Calculated properties

We ran r2SCAN on a complex of B incorporated on the Si sublattice and C on the Si site in 3C-silicon carbide (3C polytype, charge +1, Cs symmetry, atom: the defect's C, with 3 C as neighbours) (remark: the structure may be metastable in r2SCAN) and found that its single-atom (Einstein) wavenumber (stiffest axis, with all other atoms held) is 855 cm-1, its single-atom (Einstein) wavenumber (middle axis, with all other atoms held) is 720 cm-1 and its single-atom (Einstein) wavenumber (softest axis, with all other atoms held) is 452 cm-1.